First-principles data

Within PBEsol ΔSCF on r2SCAN+rVV10 geometries, a surface Ti atom (bonded to 7 Si, and to F of the adsorbate; 0.1 Å above the adsorbate-free surface's top heavy atom) beside intact adsorbed MoF6 on clean C54-TiSi2(001) (coverage 0.64 × 10¹⁴ cm⁻²) (remark: its lab check passed, but had no case like this; the thin slab distorts; the surface is metastable, as it has a lower form; partly dissociated, with a bond stretched by over 18%; at best metastable, as a reacted form is lower; a bond of the surface opens) is found to have a Ti 2p3/2 binding energy shift relative to the substrate peak of 0.71 eV.

Within r2SCAN ΔSCF on r2SCAN+rVV10 geometries, a surface Ti atom (bonded to 5 N, and to N of the adsorbate; 0.1 Å below the adsorbate-free surface's top heavy atom) beside intact adsorbed aniline on bare TiN(100) (coverage 0.86 per nm²) (remark: its lab check passed, but had no case like this) is found to have a Ti 2p3/2 binding energy shift relative to the substrate peak of 0.10 eV, an initial-state part of BE(Ti 2p3/2) − BE(substrate Ti 2p3/2) of 0.18 eV and a final-state contribution to the Ti 2p3/2 core-level shift relative to the substrate peak of -0.08 eV.